{"formula": "SnIn4Cu3", "sg": "P4mm, #99", "xc": "PET-OMat-S (machine-learned potential)", "remark": "doubtful: it includes the strain energy of another functional's geometry", "ΔH_f [eV atom⁻¹]": 0.11}
{"formula": "GePb2O6", "sg": "C222, #21", "xc": "DFT-PBE", "remark": "doubtful", "ΔH_f [eV atom⁻¹]": -0.81}
{"formula": "SnGeSi2O8", "sg": "P2/m, #10", "xc": "MACE-MPA-0+D3(BJ) (machine-learned potential)", "ΔH_f [eV atom⁻¹]": -2.32}
{"formula": "Al4NPSb2", "sg": "R3m, #160", "xc": "MACE-MPA-0 (machine-learned potential)", "ΔH_f [eV atom⁻¹]": -0.24}
{"formula": "Mn2Na2CS", "sg": "P4mm, #99", "xc": "DFT (LDA)", "ΔH_f [eV atom⁻¹]": -0.22}
{"formula": "Cu2Ni2Co", "sg": "R3m, #160", "xc": "DFT (r2SCAN)", "remark": "doubtful: it includes the strain energy of another functional's geometry", "ΔH_f [eV atom⁻¹]": 0.05}
{"formula": "Co2TiRuSi8", "sg": "Pmm2", "xc": "MACE-MPA-0 (machine-learned potential)", "ΔH_f [eV atom⁻¹]": -0.35}
{"formula": "CsTlTiBr6", "sg": "P3m1", "xc": "DFT (r2SCAN)", "remark": "doubtful: it includes the strain energy of another functional's geometry", "ΔH_f [eV atom⁻¹]": -1.60}
{"formula": "hexagonal chromium disilicide", "experiment": "formation enthalpy = -100.5 kJ/mol, or -0.3472 eV/atom (hexagonal, 298 K)", "xc": "MACE-MPA-0 (machine-learned potential)", "ΔH_f [eV atom⁻¹]": -0.32}
{"formula": "CdSnO2", "sg": "Cm, #8", "case": "Cm order with 100% unlike pairs", "xc": "PBE+D3(BJ)", "ΔH_f [eV atom⁻¹]": -1.14}
{"formula": "ReSr3H7", "sg": "P6_3/mmc, #194", "xc": "PET-OMat-S (machine-learned potential)", "ΔH_f [eV atom⁻¹]": -0.43}
{"formula": "ZnIn2Te4 (zinc indium telluride)", "sg": "I-4, #82", "xc": "DFT (r2SCAN)", "ΔH_f [eV atom⁻¹]": -0.50}
{"formula": "Al5P4As", "sg": "I-4", "xc": "PET-OMAD-S (machine-learned potential)", "ΔH_f [eV atom⁻¹]": -0.54}
{"formula": "Al3Sc2GaN6", "sg": "Amm2, #38", "xc": "DFT-PBE", "remark": "doubtful: it includes the strain energy of another functional's geometry", "ΔH_f [eV atom⁻¹]": -1.16}
{"formula": "ordered Ta0.25Nb0.75N", "sg": "P-6m2, #187", "xc": "revPBE", "remark": "doubtful: it includes the strain energy of another functional's geometry", "ΔH_f [eV atom⁻¹]": -1.01}
{"formula": "Sr2NaSiBr", "sg": "P4mm, #99", "xc": "PET-MAD-S 1.6 (machine-learned potential)", "ΔH_f [eV atom⁻¹]": -0.82}
{"formula": "GeSi11", "sg": "P3m1", "xc": "SevenNet-l3i5 (machine-learned potential)", "ΔH_f [eV atom⁻¹]": 0.03}
{"formula": "MnRbH3", "sg": "Pm-3m, #221", "xc": "DFT-PBEsol", "ΔH_f [eV atom⁻¹]": 0.07}
{"formula": "LaFePtSi2", "sg": "I-4m2", "xc": "MACE-MPA-0 (machine-learned potential)", "ΔH_f [eV atom⁻¹]": -0.85}
{"formula": "HfNbTe4", "sg": "P2/m", "xc": "PET-OMat-S (machine-learned potential)", "remark": "doubtful: it includes the strain energy of another functional's geometry", "ΔH_f [eV atom⁻¹]": -0.61}
{"formula": "Ir3LaSi2", "sg": "P6/mmm, #191", "xc": "DFT-PBEsol", "ΔH_f [eV atom⁻¹]": -0.95}
{"formula": "Sn2CaSrO6", "sg": "P4/mmm, #123", "xc": "DFT-PBE", "remark": "doubtful: it includes the strain energy of another functional's geometry", "ΔH_f [eV atom⁻¹]": -2.11}
{"formula": "Mo2Nb2O11", "sg": "R-3m, #166", "xc": "r²SCAN+D3(BJ)-ATM", "remark": "doubtful: it includes the strain energy of another functional's geometry", "ΔH_f [eV atom⁻¹]": -2.45}
{"formula": "TiNiGePb", "sg": "Pmn2_1, #31", "xc": "DFT (r2SCAN)", "ΔH_f [eV atom⁻¹]": -0.24}
{"formula": "Al3B5N8", "sg": "P3m1, #156", "xc": "PBE+D2", "remark": "doubtful: it includes the strain energy of another functional's geometry", "ΔH_f [eV atom⁻¹]": -0.55}
{"formula": "Ga8FeLu2", "sg": "P4/mmm, #123", "xc": "PW91", "ΔH_f [eV atom⁻¹]": -0.41}
{"formula": "Cr3WO12", "sg": "Pm, #6", "xc": "r²SCAN+rVV10", "ΔH_f [eV atom⁻¹]": -1.75}
{"formula": "NbTa2VO8", "sg": "Pmmm, #47", "xc": "DFT (r2SCAN)", "remark": "doubtful: it includes the strain energy of another functional's geometry", "ΔH_f [eV atom⁻¹]": -2.86}
{"formula": "Nb2Te5", "sg": "Cmmm", "xc": "MACE-MPA-0 (machine-learned potential)", "ΔH_f [eV atom⁻¹]": -0.10}
{"formula": "NbW2C3", "sg": "P3m1", "case": "P3m1 order with 17% unlike pairs", "xc": "DFT (r2SCAN)", "ΔH_f [eV atom⁻¹]": 0.29}
{"formula": "Hf5ZrN6", "sg": "P2/m", "xc": "r²SCAN+rVV10", "remark": "doubtful: it includes the strain energy of another functional's geometry", "ΔH_f [eV atom⁻¹]": -2.07}
{"formula": "ZrHfSi2O8", "sg": "Immm, #71", "xc": "RPBE", "ΔH_f [eV atom⁻¹]": -2.74}